Calculated properties

Within r2SCAN, tetragonal CrMn2Pd9 (P4/mmm, No. 123) is found to have a magnetic moment per atom of 0.00 Bohr magnetons per atom.

Within r2SCAN, tetragonal Fe3NiAl4 (P4/mmm, No. 123) is found to have a magnetic moment per atom of 0.29 Bohr magnetons per atom.

Within r2SCAN+U, orthorhombic CoPO4 (C2221, No. 20) is found to have a magnetic moment per atom of 0.00 Bohr magnetons per atom.

triclinic Sr16Ti12O39 (P1, No. 1) was studied in r2SCAN+U, where its magnetic moment per atom equals 0.01 Bohr magnetons per atom.

Within r2SCAN, Ba3Ru2TaO9 (P63/mmc) is found to have a magnetic moment per atom of 0.07 Bohr magnetons per atom.

Within r2SCAN, tetragonal FeAlGe (P42/mmc, No. 131) is found to have a magnetic moment per atom of 0.00 Bohr magnetons per atom.

NiCrF6 (R-3) was studied in r2SCAN+U, where its magnetic moment per atom equals 0.00 Bohr magnetons per atom.

orthorhombic NaV2O4 (Pmc21, No. 26) was studied in r2SCAN+U, where its magnetic moment per atom equals 0.43 Bohr magnetons per atom.

La6RhO12 (R-3) was studied in r2SCAN, where its magnetic moment per atom equals 0.16 Bohr magnetons per atom.

rhombohedral NiGaS2 (R3m, No. 160) was studied in r2SCAN, where its magnetic moment per atom equals 0.00 Bohr magnetons per atom.

Within r2SCAN+U, monoclinic Y2NiCoO6 (P21/c, No. 14) is found to have a magnetic moment per atom of 0.30 Bohr magnetons per atom.

Within r2SCAN+U+rVV10, rhombohedral Rb3Tl3CoBr8 (R-3m, No. 166) is found to have a magnetic moment per atom of 0.20 Bohr magnetons per atom.